Calculated properties

Within r2SCANh, ordered ZnSe0.2S0.8 in I-4m2 is found to have a calculated band gap of 3.07 eV.
Within derived from r2SCAN and from AFQMC on cohesion (with the RPA's size correction), LiSiB in F-43m is found to have an E_coh/V (AFQMC) of 0.414 eV/Å³.